With RPBE//rev-vdW-DF2, we obtain for the bond scission of adsorbed CHC that gives C2* and H* on nickel (111) (remark: not checked against measurements) a reaction energy for separately adsorbed reactants and products of 0.57 eV.

With RPBE, we obtain for an N DB with two Al back bonds and one Ga back bond near the Si3N4/Al0.25Ga0.75N interfaces on the polar faces (0.8 Å into the Al0.25Ga0.75N from interface 2, the N face, (000-1), of Al0.25Ga0.75N against Si3N4, total charge 0, reaction: N-H + H′2 → N-H′ + HH′) (remark: one path at one site in one model; an end point may not be fully relaxed; more than one step, with one saddle converged; not checked against measurements) an energy barrier from the initial state to the transition state of 0.67 eV.

With PBEsol on HSE06 geometries, we obtain for interstitial H next to interstitial H in beta-Si3N4 (space group P63/m) (charge -1, spin 1/2, about Cs symmetry, nucleus: N with 3 Si at 1.71 to 1.75 Å, 1.75 Å from the atom with the most spin, mean of 2 alike, the higher in isotropic coupling's size of 2 such) (remark: this charge is never the stable one) an isotropic hyperfine parameter A_iso of ¹⁴N of 39.2 MHz, a ¹⁴N dipolar HFCC A_dip (A∥ = A_iso + 2A_dip) of 1.21 MHz, a CQ(¹⁴N) of -2.01 MHz and a Voronoi spin population of the atom of 0.055 electrons.

With PBEsol (partly with r2SCAN force constants) + T-matrix and Boltzmann transport, we obtain for a tin substitutional in diamond cubic elemental silicon (defect charge q = 0, n_def = 1 × 10^20 cm^-3, T = 300 K, RTA solution) (remark: the same calculation in r2SCAN missed its lab check) a frequency at which the cumulative κL reaches 50% of its total of 1.6 THz and a phonon mean-free-path threshold below which 50% of heat conduction occurs of 620 nm.

Calculations on the nearest metal to an H on metal at an O vacancy holding one H (charge +1) in amorphous indium zinc oxide with an atomic In:Zn ratio of 5:1 with r2SCAN ΔSCF (remark: not checked against measurements; a learned potential made the glass; without the cell's charged background, about 0.2 eV higher per unit of positive charge) yield an In 3d binding energy minus its mean value in the defect-free film (averaged over 4 In sites) of 0.25 eV, a ΔEB(In 3d) relative to the In average in the defect-free film (minimum of 4 In sites) of -0.24 eV and a ΔBE(In 3d) relative to the In mean in the defect-free film (max of 4 In sites) of 0.44 eV.

With r2SCAN+rVV10, we obtain for the band of the umbrella of CH3 bonded to Si (mixed with the rock of CH3 bonded to N; 2 modes per cell) at the reacting site before the step O-H* + O-SiMe2(NMe2)* → (O)2SiMe2* + HNMe2 (earlier: SiMe2(NMe2)2 binds at O-H and loses NMe2 as HNMe2) on OH-terminated amorphous SiO2 (4.1 OH nm⁻²) (in-plane cell area of 1.5 nm²) (remark: such values missed their lab check in r2SCAN+rVV10; one small patch, and a learned potential made the glass) a lowest harmonic normal-mode frequency within the band of 1274 cm⁻¹, a harmonic wavenumber of the highest mode in the band of 1288 cm⁻¹, a harmonic wavenumber ν̃ probed by a surface-normal electric field of 1286 cm⁻¹ and a harmonic vibrational frequency (E ∥ surface) of 1278 cm⁻¹.

With DFT-LDA, we obtain for vacancy-compensated Ca-doped ZrO2 in the antipolar Pbca structure, 3.12% Ca on cation sites, 1.56% V_O on O sites (zero pressure, one Zr31CaO63 SQS) (remark: not checked against measurements) a pseudocubic lattice parameter, shortest axis of 4.990 angstrom, an intermediate pseudo-cubic cell parameter of 5.052 angstrom and a largest pseudocubic lattice parameter of 5.214 angstrom.

Calculations on the gas-phase dissociation Fe(C4H6) → Fe + 1,3-C4H6 (ligand: butadiene) with ωB97M-V//ωB97X-D3(BJ) (remark: not checked against measurements) yield a bond dissociation energy D_0 of 0.75 eV.